First-principles data

crystal; case; theory; remark; activation energy of the reaction from the adsorbed state, from the local Arrhenius slope at 250 °C [eV]; log k (base 10, k in s⁻¹) for the surface reaction from the adsorbed state at 250 °C; log10 of the reaction probability per surface collision at 250 °C
amorphous Al2O3 with 7.2 OH per nm²; "reaction [C2H5O]* + Hf(NMe2)4 → NMe2* + [C2H5O]Hf(NMe2)3 (Hf(NMe2)4 = tetrakis(dimethylamido)hafnium) at a full inhibitor layer of ethanol (bound by EtOH + OH* → C2H5O* + H2O; 5.4 per nm²), 1.11 nm² cell, gas at 10 Pa"; transition-state theory on ωB97M-V//r²SCAN+rVV10; "not checked against measurements; from a constrained structure, not a true saddle; one patch of a glass that a learned potential made; the products lie above the transition state; the slab has a lower form; with estimated vibrations"; 1.01; 0.2; -11.4